Compound & Space group & Case & Method & Remark & Result \\
\hline
GaAl5P3Sb3 & Pmm2 & N substituting for P (site 2 of 2), 1 in 6 & PBEsol & - & computed E$_{gap}$ (HOMO-LUMO) 0.000 eV \\
monoclinic Al8 Mo1 W2 & No. 12 & Hg on the Al site ($\mathrm{Hg_{Al}}$) (next to 7 Al and 5 W), 1 in 24 & r2SCAN & doubtful: the average over energy may be far from the value at the Fermi level itself, and can even change the other way & DOS near E$_{F}$ (about ±0.4 eV) 0.196 states/eV per atom \\
monoclinic Bi1 F5 Ni1 & No. 15 & Cl on the F site ($\mathrm{Cl_{F}}$) (site 1 of 3), 1 in 20 & r2SCAN & not the ground state & ΔE$_{sub}$ 2.3 eV \\
orthorhombic Pb1 Sn3 Te4 & No. 65 & In on the Sn site ($\mathrm{In_{Sn}}$) (site 1 of 2), 1 in 12 & r2SCAN+rVV10 & doubtful: it includes the strain energy of another functional's geometry & ΔE$_{sub}$ 0.0 eV \\
trigonal Ga8 Se5 Te3 & No. 156 & Sb on the Se site ($\mathrm{Sb_{Se}}$) (site 5 of 5), 6.67% Sb & r2SCAN+D3(BJ) & - & lattice constant a 3.904 Å; lattice parameter c 32.49 Å; mean dopant–neighbour distance over the 3 closest atoms 2.594 Å; ΔV$_{atom}$/V$_{atom}$ 0.501 % \\
tetragonal Ge1 Ta1 V1 & No. 129 & (100) surface, 3.6 Å film & PBEsol+DMFT & - & computed E$_{gap}$ 0.0 eV \\
orthorhombic C2 Tc1 U1 & No. 62 & (001) surface, 5.5 Å film & r2SCAN & - & γ$_{surf}$ 2.7 J m-2 \\
rhombohedral F2 Tl1 V1 & No. 166 & (11-20) surface, 4.9 Å film & r2SCAN & - & average nearest-neighbor distance ⟨d$_{NN}$⟩ 2.317 Å; slab thickness between the outermost nuclei 3.506 Å; minimum interatomic distance 1.996 Å \\
monoclinic O10 Se1 Sn2 Te1 & No. 5 & - & PBEsol+D3(BJ) & doubtful: it includes the strain energy of another functional's geometry & heat of formation -1.1 eV per atom \\
rhombohedral Ag3 Mg2 Sc2 & No. 166 & (10-11) surface, 8.1 Å film & r2SCAN+SOC & - & vacuum work function 3.5 eV \\
rhombohedral Ag2 Ca1 Ga1 & No. 166 & (10-10) surface, 7.8 Å film & r2SCAN & - & γ$_{surf}$ 0.8 J m-2 \\
CaTl2I4 & C2/m & (100) surface, 13.0 Å film & TM & doubtful: the cells may differ in a second way, such as a distortion that only some of them made, so their differences needn't come from the stated change & VBM depth below vacuum 5.9 eV \\
Sr3Ti2AlO9 & P-3m1 & - & r2SCAN & - & lattice constant a 5.473 Å; lattice parameter c 6.706 Å \\
hexagonal perovskite Ba$_{3}$CaRu$_{2}$O$_{9}$ & - & neutral Ru interstitial ($\mathrm{Ru_{i}}$), 30-atom cell, from the pure elements & PBEsol & not the ground state & ΔE$_{f}$ 3.4 eV \\
hexagonal Fe1 Mn3 Sc2 & No. 194 & Mg on the Sc site ($\mathrm{Mg_{Sc}}$), 1 in 12 & HSEsol & - & DOS near E$_{F}$ (about ±0.4 eV) 0.639 states/eV per atom; spin polarization P close to the Fermi level -57.81 %; total spin moment m$_{s}$ of the cell 36.47 μB; largest single-site spin moment (m$_{max}$) 2.663 μB \\
tetragonal Hf1 N5 V1 Zr3 & No. 107 & (110) surface, 9.0 Å film & HSE06 & not the ground state; doubtful: it includes the strain energy of another functional's geometry & γ$_{surf}$ 1.5 J m-2 \\
TiB & Pnma & - & HSE06 & - & DOS near E$_{F}$ (about ±0.4 eV) 0.355 states/eV per atom \\
CsHO & Pnma & - & r2SCAN & - & computed E$_{gap}$ 4.5 eV \\
orthorhombic Al6 Cu1 Ru5 & No. 71 & neutral N interstitial ($\mathrm{N_{i}}$), 24-atom cell & vdW-DF-C09 & - & DOS near E$_{F}$ (about ±0.4 eV) 0.389 states/eV per atom \\
cubic Cu6 O8 Zn1 & No. 225 & Mg on the Zn site ($\mathrm{Mg_{Zn}}$), 1 in 4 & PBEsol & - & DOS near E$_{F}$ (about ±0.4 eV) 0.465 states/eV per atom \\
tetragonal C6 Ti5 Zr1 & No. 123 & neutral missing C atom ($\mathrm{v_{C}}$) (site 3 of 4), 48-atom cell & HISS & - & DOS near E$_{F}$ (about ±0.4 eV) 0.116 states/eV per atom \\
trigonal Ga2 La1 Ni2 Sc1 & No. 164 & (10-10) surface, 11.0 Å film & PET-OMat-S (machine-learned potential) & - & γ$_{surf}$ 1.5 J m-2 \\
monoclinic Co2 Ge1 Sn1 & No. 14 & - & HSE06 & doubtful: it includes the strain energy of another functional's geometry & heat of formation 0.2 eV per atom \\
monoclinic C3 Hf2 Nb2 & No. 12 & - & r2SCAN & - & heat of formation -0.9 eV per atom \\